Calculated properties

| Formula | Symmetry | System | Theory | Remark | Cleaving energy [J/m²] |
|---|---|---|---|---|---|
| rhombohedral Sb2Se3 | R-3m, No. 166 | freestanding sheet, 2-layer | PBE+D3(BJ) | - | 0.42 |
| ZrTe2 | P-3m1, No. 164 | freestanding sheet, 4-layer | PBE+D3(BJ) | - | 0.62 |
| 3R-TaS2 | - | freestanding sheet, layer number N = 1 | optB88-vdW | - | 0.45 |
| ordered W0.5Mo0.5SSe | Cm, No. 8 | freestanding sheet, layer number N = 1 | PET-OMat-S+D3(BJ) (machine-learned potential) | - | 0.53 |
| In2Te5 | Cmc21, No. 36 | freestanding sheet, layer number N = 1 | PBE+D3(BJ) | - | 0.39 |
| PtSSe | P21/m, No. 11 | freestanding sheet, 2-layer | r2SCAN+D3(BJ) | - | 0.44 |
| ordered In0.5Ga0.5Se | P3m1, No. 156 | freestanding sheet, layer number N = 1 | PBE+D3(BJ) | - | 0.30 |
| SnTaSe4 | P2/m, No. 10 | freestanding sheet, layer number N = 1 | optB88-vdW | - | 0.37 |
| t-SnBaF4 | - | freestanding sheet, 2-layer | PET-MAD-S 1.6+D3(BJ) (machine-learned potential) | - | 0.31 |
| Sb6SSe4Te4 | Cm, No. 8 | freestanding sheet, layer number N = 1 | rVV10 | - | 0.42 |
| ordered TiNCl0.5Br0.5 | R3m, No. 160 | freestanding sheet, 2-layer | PBE+D3(BJ) | - | 0.35 |
| HfSn2Se6 | C2/m | sheet, 2 layers | PBE+D3(BJ) | - | 0.38 |
| ZrTiSe4 | P2/m | sheet, 3 layers | PET-MAD-S 1.6 (machine-learned potential) | doubtful: it includes the strain energy of another functional's geometry | 0.02 |
| InTe | R3m, No. 160 | freestanding sheet, 2-layer | PBE+D3(BJ) | - | 0.31 |
| Hf2ZrTi2S10 | C2 | sheet, 2 layers | PBE+D3(BJ) | - | 0.46 |
| InS | C2/m, No. 12 | freestanding sheet, layer number N = 1 | PBE+D3(BJ) | - | 0.49 |